Calculated properties

Task: estimate the r²SCAN+rVV10 result for WZ Ga$_{0.67}$Sc$_{0.33}$N(0001) between B-terminated TiB$_2$(0001) plates with no voltage across them (8 cation planes thick, ordered alloy with zigzag chains of the rarer cation, AlB2-type TiB2 strained to fit the film, single domain, planes counted from the interface that the polarization points away from) (remark: not checked against measurements; the electrode is strained by up to 5.3%; an electrode reconstructed; an interface reacted).
Answer: plane-resolved DOS at E = E$_F$ in cation plane no. 1 0.043 per eV per cation, plane-resolved DOS at E = E$_F$ in cation plane no. 2 0.0040 per eV per cation, plane-resolved DOS at E = E$_F$ in cation plane no. 3 0.00045 per eV per cation, plane-resolved DOS at E = E$_F$ in cation plane no. 4 0.00013 per eV per cation, plane-resolved DOS at E = E$_F$ in cation plane no. 5 0.00066 per eV per cation and plane-resolved DOS at E = E$_F$ in cation plane no. 6 0.0030 per eV per cation